Calculated properties

Within DFT (PBEsol), hexagonal YNi₄B (space group P6/mmm) is found to have a density ρ of 7.73 g/cm^3 and a D(EF) of 0.39 per eV per atom.

Within DFT (r2SCAN), orthorhombic Li₂Mn₃N₃ (space group Pmmn) is found to have a density ρ of 3.98 g/cm^3, a formation energy with respect to competing phases of 132 meV per atom, a cohesive energy (E_coh) of 3.89 eV atom⁻¹ and a D(EF) of 0.28 per eV per atom.

orthorhombic CaPt₃O₆ (space group Cmmm) was studied in DFT (r2SCAN), where its density ρ equals 10.08 g/cm^3, its formation energy with respect to competing phases equals -37 meV per atom and its cohesive energy (E_coh) equals 4.86 eV atom⁻¹.

hexagonal Cs₂Pt (space group P6₃/mmc) was studied in r²SCAN+rVV10, where its density ρ equals 7.08 g/cm^3, its formation energy with respect to competing phases equals 26 meV per atom and its cohesive energy (E_coh) equals 2.65 eV atom⁻¹.

Within r²SCAN+rVV10, CsRa2Cl5 (space group I4/mcm) is found to have a density ρ of 4.69 g/cm^3, a formation energy with respect to competing phases of 53 meV per atom and a cohesive energy (E_coh) of 4.10 eV atom⁻¹.

Sr4CuO5 (space group Cmcm) was studied in DFT (r2SCAN), where its density ρ equals 5.10 g/cm^3, its formation energy with respect to competing phases equals 29 meV per atom and its cohesive energy (E_coh) equals 5.08 eV atom⁻¹.

triclinic NiCoO₂F (space group P1̄) was studied in r²SCAN+rVV10, where its density ρ equals 5.92 g/cm^3, its formation energy with respect to competing phases equals 114 meV per atom and its cohesive energy (E_coh) equals 4.80 eV atom⁻¹.

Within r²SCAN+U, Pb2VMoO6 (space group P21/c) is found to have a density ρ of 8.78 g/cm^3 and a formation energy with respect to competing phases of 59 meV per atom.

Within DFT (r2SCAN), rhombohedral NaTaO₃ (space group R3̄) (spin-unpolarized) is found to have a density ρ of 6.52 g/cm^3 and a cohesive energy (E_coh) of 6.38 eV atom⁻¹. As measured, NaTaO3 (Pnma) has a density of 7.127 g/cm³ (single crystal).

Within r²SCAN+U, monoclinic Sr₃CaMnO₅ (space group C2/m) is found to have a density ρ of 4.78 g/cm^3.

Within DFT (PBE), tetragonal LaRu₄B₄ (space group P4₂/n) is found to have a density ρ of 8.45 g/cm^3, a formation energy with respect to competing phases of -41 meV per atom, a cohesive energy (E_coh) of 6.72 eV atom⁻¹ and a D(EF) of 0.79 per eV per atom.

Within DFT (r2SCAN), MoZn3 (space group Pm-3m) is found to have a density ρ of 8.66 g/cm^3, a formation energy with respect to competing phases of -43 meV per atom, a cohesive energy (E_coh) of 2.59 eV atom⁻¹ and a D(EF) of 0.21 per eV per atom.

tetragonal LiSc₂Ag (space group P4/nmm) was studied in DFT (PBE), where its density ρ equals 4.14 g/cm^3, its formation energy with respect to competing phases equals 27 meV per atom, its cohesive energy (E_coh) equals 3.22 eV atom⁻¹ and its D(EF) equals 0.98 per eV per atom.

monoclinic Fe(OH)₂F (space group Cc) was studied in r²SCAN+U, where its density ρ equals 3.59 g/cm^3 and its formation energy with respect to competing phases equals -5 meV per atom.

LaRuGe (space group P4/nmm) was studied in DFT (r2SCAN), where its density ρ equals 7.80 g/cm^3, its formation energy with respect to competing phases equals -23 meV per atom, its cohesive energy (E_coh) equals 5.45 eV atom⁻¹ and its D(EF) equals 0.81 per eV per atom.

NbFeSi (space group Pnma) (no spin) was studied in DFT (r2SCAN), where its density ρ equals 7.35 g/cm^3, its cohesive energy (E_coh) equals 5.74 eV atom⁻¹ and its D(EF) equals 0.759 per eV per atom.

Within DFT (r2SCAN), tetragonal Ru₂TaSn (space group I4/mmm) is found to have a density ρ of 12.97 g/cm^3, a cohesive energy (E_coh) of 6.27 eV atom⁻¹ and a D(EF) of 0.368 per eV per atom.

Within DFT (PBEsol), YScAl4 (space group F-43m) is found to have a density ρ of 3.55 g/cm^3 and a D(EF) of 0.65 per eV per atom.

Within DFT (r2SCAN), Na2YTe2Cl (space group P-3m1) is found to have a density ρ of 4.07 g/cm^3, a formation energy with respect to competing phases of 24 meV per atom and a cohesive energy (E_coh) of 3.75 eV atom⁻¹.

Within r²SCAN+rVV10, triclinic NaFe₄S₄ (space group P1) is found to have a density ρ of 3.54 g/cm^3 and a cohesive energy (E_coh) of 4.31 eV atom⁻¹.

Within DFT (r2SCAN), orthorhombic K₂ZnO₂ (space group Ibam) is found to have a density ρ of 3.49 g/cm^3, a formation energy with respect to competing phases of -18 meV per atom and a cohesive energy (E_coh) of 3.25 eV atom⁻¹. In experiments on it, the density is 3.36 g/cm³ (orthorhombic).

Within DFT (r2SCAN), RbBaF3 (space group R-3) is found to have a density ρ of 3.89 g/cm^3 and a cohesive energy (E_coh) of 4.65 eV atom⁻¹.

Within r²SCAN+U, orthorhombic LiMn₂BO₆ (space group Fdd2) is found to have a density ρ of 4.32 g/cm^3 and a formation energy with respect to competing phases of 123 meV per atom.

trigonal BaSn(AsO₄)₂ (space group P321) was studied in DFT (r2SCAN), where its density ρ equals 4.83 g/cm^3 and its formation energy with respect to competing phases equals 45 meV per atom.

Na2Li3Mn3O8 (space group P2/m) was studied in r²SCAN+U, where its density ρ equals 3.71 g/cm^3 and its formation energy with respect to competing phases equals 96 meV per atom.

tetragonal V₂Mn (space group I4/mmm) was studied in DFT (r2SCAN), where its density ρ equals 7.04 g/cm^3, its formation energy with respect to competing phases equals 13 meV per atom, its cohesive energy (E_coh) equals 4.33 eV atom⁻¹ and its D(EF) equals 0.49 per eV per atom.

Within r²SCAN+rVV10, monoclinic Li₂TcCl₆ (space group C2/m) is found to have a density ρ of 2.84 g/cm^3, a formation energy with respect to competing phases of 130 meV per atom, a cohesive energy (E_coh) of 3.37 eV atom⁻¹ and a D(EF) of 0.23 per eV per atom.

Within DFT (r2SCAN), tetragonal Be₂BPN₄ (space group I4̄2m) is found to have a density ρ of 3.35 g/cm^3, a formation energy with respect to competing phases of 76 meV per atom and a cohesive energy (E_coh) of 5.69 eV atom⁻¹.

Within DFT (PBE), KNi2As4 (space group I4/mmm) is found to have a density ρ of 5.04 g/cm^3, a formation energy with respect to competing phases of 87 meV per atom, a cohesive energy (E_coh) of 3.42 eV atom⁻¹ and a D(EF) of 0.52 per eV per atom.

tetragonal Fe₃Co₃Si₂ (space group P4₂/mcm) was studied in r²SCAN+rVV10, where its density ρ equals 7.71 g/cm^3, its formation energy with respect to competing phases equals -19 meV per atom, its cohesive energy (E_coh) equals 5.32 eV atom⁻¹ and its D(EF) equals 0.23 per eV per atom.

orthorhombic CsCoO₂ (space group Fmmm) was studied in r²SCAN+U, where its density ρ equals 4.28 g/cm^3 and its formation energy with respect to competing phases equals 33 meV per atom.

Within r²SCAN+rVV10, ReTcTe4 (space group P-1) is found to have a density ρ of 8.57 g/cm^3 and a cohesive energy (E_coh) of 4.32 eV atom⁻¹.